Computed values

formula & space group & case & theory & remark & E$_{ads}$(H) − E$_{ads}$(Cl) (r2SCAN) [eV] \\
\hline
ordered Ni$_2$Ge$_{0.5}$Si$_{0.5}$ & P2$_1$/m & slab: large & r²SCAN & +0.50 eV on another face & 0.81 \\